DFT results

beta-gallium(III) oxide, oxygen monovacancy (V_O), threefold-coordinated O site with two octahedral Ga neighbors, neutral charge state | HSE06 (remark: its small supercell probably lowers the symmetry; a lower structure may have been missed; this charge state may not be the stable one) | minimum vacancy-to-gallium distance d_min 1.50 Å | radial distance r from the vacancy to the 2nd nearest of its neighbouring Ga atoms 1.91 Å | radial distance r from the vacancy centre (3rd nearest Ga atom) 2.01 Å